Calculated properties

## B-Nb2O5 (C2/c, #15), point defect Hf_Nb, each chemical potential set to the energy per atom of the pure element
HSE06 results
remark: a hybrid suits this metal reservoir poorly; not checked against measurements
formation energy with Fermi level in mid gap: -0.86 eV
most stable charge with Fermi level in mid gap: -1 e
formation energy with Fermi level at valence band top (charge -1): 1.23 eV